Computed values

Task: estimate the r2SCAN ΔSCF on r2SCAN+rVV10 geometries result for a surface Ir atom (bonded to 9 Ir, and to Si of the adsorbate; 1.2 Å below the adsorbate-free surface's top heavy atom) beside reacted SiH2 (split into SiH (on Ir and O) and H (on Ir)) on (111) surface of iridium with 25% of its fcc hollows occupied by oxygen in a 2×2 superstructure (areal coverage of 0.98 per square nanometer) (remark: its lab check passed, but had no case like this; other products may be lower).
Answer: binding energy E_b of the iridium 4f7/2 level with respect to the Fermi energy after calibration to one experimental line 60.50 eV, iridium 4f7/2 core-electron binding energy shift (ΔCEBE) from the same level in the substrate -0.31 eV, initial-state contribution to the Ir 4f7/2 core-level shift relative to the substrate peak -0.45 eV and final-state component of the Ir 4f7/2 CLS (referenced to the substrate line) 0.14 eV